First-principles data

We ran r²SCAN+rVV10 on cubic Laves phase HfMo2 (111) on a hexagonal Mg (0001) substrate and found that its work of separation is 3.39 J/m2, its minimum atom–atom distance between film and substrate is 2.91 angstrom and its contact potential is 0.795 eV.

We ran r²SCAN with HSE06 band edges on NiTa on top of a-Al2O3 (remark: a learned potential made the glass; doubtful) and found that its hole Schottky barrier is 4.39 eV.

We ran r²SCAN+rVV10 with HSE06 band edges on monoclinic TiS3 (001)/cuprite Cu2O (110) and found that its valence band offset ΔEv (positive if lower in Cu2O) is -0.0222 eV and its conduction band offset ΔEc (positive if lower in Cu2O) is -0.888 eV.

When cubic GeTe (110) on an α-Ge3N4 (10-10) substrate is calculated with r²SCAN+rVV10, the work of separation is 1.73 J/m2 and the minimum atom–atom distance between film and substrate is 1.86 angstrom.